| crystal | symmetry | system | theory | result |
|---|---|---|---|---|
| orthorhombic calcium zirconium oxide | Pnma | neutral Vac_O, 8d (0.2, 0.56, 0.7), O-rich chemical potentials | DFT (r2SCAN) | formation energy of the unrelaxed defect 7.20 eV; Δμ_tot 0.0 μ_B |
| ZnCaSr₂ | P4/mmm | neutral Vac_Sr, Sr-rich growth conditions | DFT (r2SCAN) | formation energy of the unrelaxed defect 1.79 eV |